formula, symmetry, case, method, result
hexagonal AlAs3B2, P-6m2, -, LDA, density of states within about 0.4 eV of the Fermi level 0.265 states/eV per atom
monoclinic ordered MnGa0.6Al0.4, C2/m, no spin, r²SCAN, density of states within about 0.4 eV of the Fermi level 1.726 states/eV per atom
trigonal Ag3Au5Sn8, P-3m1, -, r²SCAN, density of states within about 0.4 eV of the Fermi level 0.337 states/eV per atom
orthorhombic nickel digermanide (NiGe2), Cmce, "+2% biaxial strain in the (001) plane, other dimensions held", vdW-DF-cx, "density of states within about 0.4 eV of the Fermi level 0.394 states/eV per atom; mean in-plane stress, positive in tension 5.145 GPa"